Compound; Space group; System; Functional; Remark; Result
W3.75V1.25Si3; I4/mcm, no. 140; random-alloy phase; DFT-r2SCAN; -; enthalpy of formation -0.31 eV/atom
TbWC2; Pnma, no. 62; (101) surface, Tb-terminated, with C and Tb beneath; DFT-r2SCAN; -; mean of the two principal surface stresses (tension positive) -3.2 N/m
V12Al3C8; P63/mcm; dilute P solute; DFT-r2SCAN; "it replaces Al; with a chemical potential of -0.76 eV for the replaced atom"; enthalpy of solution from the pure element -0.43 eV
MgB; R-3m, no. 166; (10-11) surface, Mg-terminated, with B beneath; DFT-r2SCAN; -; mean of the two principal surface stresses (tension positive) 0.8 N/m
CsHSi2O5; Pnma, no. 62; (010) surface, terminated by half a layer of O, with half a layer of H, half a layer of O, Si, CsO, Si, 2 O, H, 2 O and Si beneath, from the bulk band edges; DFT-HSE06; -; E_vac − E_VBM 7.62 eV
SrCo(AsO4)(OH); P212121, no. 19; (010) surface, O-terminated, with H and 2 O beneath; r2SCAN+U; -; E_surf 0.68 J m⁻²
AgCuHgGeS4; I-4, no. 82; (101) surface, terminated by half a layer of Hg, with S beneath, from the bulk band edges; DFT-HSE06; -; E_vac − E_VBM 5.80 eV
CePdSb2; P4/nmm, no. 129; (101) surface, Sb-terminated, with PdSb beneath; DFT-r2SCAN; -; atom-projected moment m of the Ce atoms closest to the surface 1.01 μ_B